First-principles data

Compound; Symmetry; System; Functional; Remark; Ionization potential (IP) [eV]
rock-salt MgSe; Fm-3m; (001) surface, 13.6 Å film; PBE; -; 5.3
Zn2PBr; P3m1; sheet, 1 layer; PBE+D3(BJ); doubtful; 4.2